{"formula": "MoGaO₄", "sg": "I4₁md", "xc": "BEEF-vdW", "remark": "doubtful: it includes the strain energy of another functional's geometry", "enthalpy of formation [eV/atom]": -1.8}
{"formula": "Hf₂Zr₂C₂SO", "sg": "P2/m", "xc": "LDA", "remark": "doubtful: it includes the strain energy of another functional's geometry", "enthalpy of formation [eV/atom]": -1.7}
{"formula": "Hf₄S₃Se₄Te", "sg": "P3m1", "xc": "rVV10", "enthalpy of formation [eV/atom]": -1.4}
{"formula": "Pt₂Cu₃", "sg": "P4/mmm", "xc": "SCAN", "remark": "doubtful: it includes the strain energy of another functional's geometry", "enthalpy of formation [eV/atom]": -0.1}
{"formula": "NaScP₂S₆", "sg": "Fdd2", "xc": "LDA", "remark": "doubtful: it includes the strain energy of another functional's geometry", "enthalpy of formation [eV/atom]": -0.9}
{"formula": "Sb3Se2S", "sg": "P1", "xc": "HSE06+D3(BJ)", "remark": "doubtful: it includes the strain energy of another functional's geometry", "enthalpy of formation [eV/atom]": -0.1}
{"formula": "Hf5TiC2N4", "sg": "C2/m", "xc": "PET-OMAD-S (machine-learned potential)", "enthalpy of formation [eV/atom]": -1.7}
{"formula": "Ag2BaFeV2O8", "sg": "P-3m1", "xc": "PBEsol", "enthalpy of formation [eV/atom]": -1.9}
{"formula": "CaMgRu₂O₆", "sg": "P312", "xc": "LDA", "remark": "not the ground state; doubtful", "enthalpy of formation [eV/atom]": -2.0}
{"formula": "YAgSSe", "sg": "R-3m", "xc": "rev-vdW-DF2", "remark": "doubtful: it includes the strain energy of another functional's geometry", "enthalpy of formation [eV/atom]": -1.3}
{"formula": "Ti4AuC2Sb", "sg": "P-6m2", "xc": "r2SCAN", "enthalpy of formation [eV/atom]": -0.8}
{"formula": "Hf₃Cu", "sg": "P4/mmm", "xc": "MS-PBEl", "remark": "doubtful: it includes the strain energy of another functional's geometry", "enthalpy of formation [eV/atom]": -0.1}
{"formula": "Ca₃PBr₃", "sg": "Pm-3m", "xc": "LAK", "enthalpy of formation [eV/atom]": -2.1}
{"formula": "BaSrCo₄P₈", "sg": "P4/mmm", "xc": "MACE-MPA-0 (machine-learned potential)", "enthalpy of formation [eV/atom]": -0.6}
{"formula": "Cr₂AuSe₄", "sg": "Fd-3m", "xc": "HSE06", "enthalpy of formation [eV/atom]": -0.6}
{"formula": "CaMgW₂O₈", "sg": "I-4", "xc": "WC", "remark": "doubtful: it includes the strain energy of another functional's geometry", "enthalpy of formation [eV/atom]": -2.5}